Ag3Cu3Sn2 in Pmm2, no. 25, +0.75% biaxial strain in the (100) plane / DFT (LDA) / unit-cell parameter a: 4.428 Å / unit-cell parameter b: 5.757 Å / cell length c: 4.926 Å / calculated density: 9.940 g/cm^3 / average distance from each atom to its closest neighbor: 2.703 Å / minimum first-shell coordination distance d_min of Cu: 2.655 Å
Ni3Fe in P-6m2, no. 187 / DFT-PBE / unit-cell parameter a: 2.499 Å / cell length c: 8.187 Å / calculated density: 8.696 g/cm^3 / average distance from each atom to its closest neighbor: 2.498 Å